DFT results

With PET-MAD-S 1.6 (machine-learned potential), we obtain for NaAg2AlH6 [Fm-3m] (remark: without LO-TO splitting) a highest Γ-point phonon frequency of 1784 cm^-1.
Calculations on Cu<sub>4</sub>Nb [#87] with PET-OMat-S (machine-learned potential) (remark: without LO-TO splitting) yield a highest Γ-point phonon frequency of 237 cm^-1.
Calculations on C<sub>4</sub>Hf<sub>5</sub>O [#166] with SevenNet-l3i5 (machine-learned potential) (remark: without LO-TO splitting) yield a highest Γ-point phonon frequency of 696 cm^-1.
Calculations on CNVZr [#160] with PBEsol (remark: without LO-TO splitting) yield a highest Γ-point phonon frequency of 662 cm^-1.
Calculations on Ag<sub>2</sub>F<sub>6</sub>U [#189] with SevenNet-0 (machine-learned potential) (remark: without LO-TO splitting) yield a highest Γ-point phonon frequency of 382 cm^-1.
With PET-OMat-S (machine-learned potential), we obtain for Co<sub>4</sub>Ir<sub>3</sub> [#160] (remark: without LO-TO splitting) a highest Γ-point phonon frequency of 261 cm^-1.
Calculations on AuMg<sub>2</sub>Zr [#139] with PET-OMat-S (machine-learned potential) (remark: without LO-TO splitting) yield a highest Γ-point phonon frequency of 265 cm^-1.
With SevenNet-l3i5 (machine-learned potential), we obtain for Ba<sub>3</sub>FGaO<sub>4</sub> [#140] (remark: without LO-TO splitting) a highest Γ-point phonon frequency of 602 cm^-1.
With MACE-MPA-0 (machine-learned potential), we obtain for SnBi2HfO6 [R3] (remark: without LO-TO splitting) a highest Γ-point phonon frequency of 570 cm^-1.
Calculations on Fe3Ir4Si [I4/mmm] with PET-OMat-S (machine-learned potential) (remark: not the ground state; without LO-TO splitting) yield a highest Γ-point phonon frequency of 310 cm^-1.
Calculations on Ge<sub>2</sub>Ir<sub>2</sub>U [#139] (+2% biaxial strain in the (001) plane) with PBEsol (remark: not the ground state; without LO-TO splitting) yield a highest Γ-point phonon frequency of 302 cm^-1.
Calculations on CaO<sub>4</sub>SnZn<sub>2</sub> [#25] with MACE-MPA-0 (machine-learned potential) (remark: without LO-TO splitting) yield a highest Γ-point phonon frequency of 489 cm^-1.
Calculations on Nb6AlPb [Pm-3] with PBEsol (remark: without LO-TO splitting) yield a highest Γ-point phonon frequency of 274 cm^-1.
With EAM (force field), we obtain for Ag<sub>2</sub>Co<sub>3</sub>Ta<sub>2</sub> [#160] (remark: without LO-TO splitting) a highest Γ-point phonon frequency of 254 cm^-1.
Calculations on GeIr<sub>2</sub>LaSi [#107] with PET-OMat-S (machine-learned potential) (remark: without LO-TO splitting) yield a highest Γ-point phonon frequency of 362 cm^-1.
Calculations on C14H8S6 [P21/c] (at 1 GPa) with rVV10 (remark: without LO-TO splitting) yield a highest Γ-point phonon frequency of 3198 cm^-1.